Computed values

PBE+D3 predicts that hexagonal Al₂SeS [P6̄m2, #187] has a shear modulus (Hill average) of 19.09 GPa, a Young's modulus (Hill average) of 48.07 GPa, an elastic constant C11 of 100.9 GPa, an elastic constant C12 of 26.17 GPa and an elastic constant C13 of 10.49 GPa.
PBE+D3(BJ) gives hexagonal ZnGeN₂ [P6̄m2, #187] a formation energy of 0.66 eV/atom.
GFN1-xTB (tight binding) predicts that trigonal WNbSSe₃ [P3m1, #156] (+3% biaxial strain in the (0001) plane) has a density of states within about 0.2 eV of the Fermi level of 0.830 states/eV per atom, an energy relative to the unstrained cell of 16.11 meV/atom and a mean in-plane stress, positive in tension of 4.474 GPa.
GGA-PBEsol predicts that orthorhombic Al₄PAs₂Sb [Pmm2, #25] (+2% biaxial strain in the (001) plane) has a lowest optical phonon at the zone centre (negative if imaginary) of 68.21 cm⁻¹.
PBE+D3(BJ) gives orthorhombic Al₂GaPN₄ [Pmm2, #25] a density of states within about 0.2 eV of the Fermi level of 0.149 states/eV per atom.
PBE+D4 predicts that rhombohedral Bi₂Sb₂Se₃Te₃ [R3m, #160] (-1% biaxial strain in the (0001) plane) (remark: doubtful: the gap is so narrow that the bands may be inverted) has an electron effective mass of 0.16 m_e.
GGA-PBE gives orthorhombic Al₄P₃As [Amm2, #38] a lowest optical phonon at the zone centre (negative if imaginary) of 88.59 cm⁻¹.
GGA-PBE gives orthorhombic PtSn₂Cs₂S₄ [Fmmm, #69] a density of states within about 0.2 eV of the Fermi level of 0.643 states/eV per atom.